Simulation summary

[HSE] tetragonal Ag₃Lu₂Ba in P4/mmm (remark: without LO-TO splitting): highest zone-center phonon frequency = 110 cm⁻¹
[EAM (force field)] NiPd5 in Cmmm (remark: without LO-TO splitting): highest zone-center phonon frequency = 223 cm⁻¹
[MACE-MPA-0 (machine-learned potential)] cubic Mg₄Te₃O in P-43m (remark: without LO-TO splitting): highest zone-center phonon frequency = 370 cm⁻¹
[GGA-PBEsol] SrNi3ZnAl in P2/m (remark: without LO-TO splitting): highest zone-center phonon frequency = 326 cm⁻¹